BiF3 (P63/mmc), at 10 GPa
functional: DFT-LDA
onset of strong absorption (10 per μm): 5.439 eV
reflectance at 589 nm: 12.43 %
refractive index at 589 nm: 2.089
extinction coefficient at 589 nm: 0.000
refractive index at 193 nm: 2.513
extinction coefficient at 193 nm: 1.221
lab value: BiF3 (phase not stated) at ambient pressure: refractive index 1.64 (at 10000 nm)

Li9NO3 (Pm-3m, #221)
functional: r²SCAN
onset of strong absorption (10 per μm): 4.568 eV
reflectance at 589 nm: 8.488 %
refractive index at 589 nm: 1.822
extinction coefficient at 589 nm: 0.000
refractive index at 193 nm: 2.009
extinction coefficient at 193 nm: 0.391